{"compound": "Pt4AsN7", "space_group": "R3", "method": "HSE06 hybrid DFT", "theoretical minimum direct band gap [eV]": 1.052}
{"compound": "ordered Ba0.5Ca0.5Al2Se2Te2", "space_group": "C222", "method": "WC", "theoretical minimum direct band gap [eV]": 2.424}